Computed values

transition-state theory on HSE06-D3(BJ)//r2SCAN+rVV10 predicts that the etch step (*Si)2GeF2 + HF(g) → (*Si)GeF3 + *SiH (HF breaking the Ge-Si back bond; once the site has reacted with 1 F2; Ge in place of the reacting Si atom) on Si(100)-(2×1):F with one F on each dimer atom (periodic surface cell, 1.18 nm² in area) (remark: r2SCAN+rVV10 missed its lab check on barriers) has a log10(rate/s⁻¹) per free site, from the gas at 1 Torr and 25 °C of -23.5, a log10(rate/s⁻¹) per free site, from the gas at 1 Torr and 250 °C of -12.2, a log10(rate/s⁻¹) per free site, from the gas at 1 Torr and 600 °C of -6.1, a log10 of the unimolecular rate constant in s⁻¹ at 25 °C, adsorbed state to transition state of -17.8 and a log10 of the unimolecular rate constant in s⁻¹ at 250 °C, adsorbed state to transition state of -4.9.

binary-encounter-Bethe (BEB) theory on Hartree-Fock orbitals with an ωB97M-V threshold gives gaseous Fe(CO)4 (name: tetracarbonyliron) (remark: not checked against measurements; Hartree-Fock's electronic state may differ from DFT's; a ground state's spin is unsure) a rate coefficient for ionization by electron impact (Maxwell–Boltzmann distribution, k_BT_e = 2 eV) of 3.6e-16 m³/s, a rate coefficient for ionization by electron impact (Maxwell–Boltzmann distribution, k_BT_e = 3 eV) of 2.1e-15 m³/s, a rate coefficient for ionization by electron impact (Maxwell–Boltzmann distribution, k_BT_e = 5 eV) of 1.2e-14 m³/s and a rate coefficient for ionization by electron impact (Maxwell–Boltzmann distribution, k_BT_e = 10 eV) of 6.5e-14 m³/s.

rev-vdW-DF2//r2SCAN+rVV10 gives the reaction 1/2 Br2(g) → Br(surface) on initially bare Cu(111), after adsorbing 6.1 Br per nm² (0.66 nm² cell) (remark: r2SCAN+rVV10 missed its lab check) a mean ΔE_rxn from zero up to this coverage of -1.86 eV and a ΔE_r averaged over the coverage interval starting at 4.6 nm⁻² and ending at this coverage of -1.91 eV.

DFT (r2SCAN) predicts that a Ga atom (neighbours O at 1.82, 1.82 and 1.85 Å; nearest metal Ga at 2.90 Å; 2.4 Å from the defect) at an O vacancy holding one H (charge 0; as H on metal; the missing O was bonded to 1 In, 1 Ga and 1 Zn; nearest metals Zn at 1.7 Å, In at 2.0 Å, Ga at 2.4 Å, Ga at 3.4 Å and Ga at 3.6 Å) in a-InGaZnO4 (cooling rate 3 K/ps) (remark: a learned potential made the glass; this form is never the stable one in HSE06) has a s-projected atomic spin population (PAW sphere) of 0.039 electrons, a p spin population ρ_p inside the atom's PAW sphere of 0.062 electrons and a local d spin magnetization in the PAW sphere of 0.018 electrons.

DFT-PBEsol gives the band of the Si-O stretch of OH bonded to Si (mixed with the bend of OH bonded to Si; motion of the slab's own bonds; 4 modes per cell) at the reacting site before the step O-H* + GaMe3 → O-GaMe2* + CH4 on (101)-oriented alpha-cristobalite SiO2 with 4.9 Q3 Si-OH surface sites per nm² (computational cell 1.6 nm² in area) an average bond length for the stretching mode of 1.641 Å.

r2SCAN+rVV10 predicts that a 5-atom Pd cluster on bare β-Mo2N(001) (lowest form found, unreacted with the surface) (remark: this method missed its lab check; the slab's magnetism may be an artefact) has an E_b/n relative to isolated adatoms (positive = attractive) of 0.08 eV, an E_detach (one atom to an isolated adatom) of 0.52 eV and a cohesive energy per atom of the adsorbed cluster, including its bonding to the surface, vs. free atoms (positive = bound) of 4.47 eV.

r2SCAN+rVV10 predicts that the etch step *Ga + *NH2 + HF(g) → *Ga-F + NH3(g) (HF turning NH2 into NH3; once the site has reacted with 2 HF) on bare (10-10)-oriented GaN substrate (simulation box with 0.99 nm² in-plane area) has an interatomic distance between the newly bonded Ga and F atoms in the product of 1.77 Å.

ωB97M(2) with measured sublimation enthalpies predicts that the reaction Ru(dmbd)(CO)3(g) + 1/2 (CH3)3CNH2(g) → Ru(s) + 3/2 dmbd(g) + 3/2 CO2(g) + 1/2 HCN(g) (dmbd: 2,3-dimethylbutadiene) (remark: the same calculation in ωB97M-V missed its lab check) has an enthalpy change of the reaction at 298 K of 1.24 eV.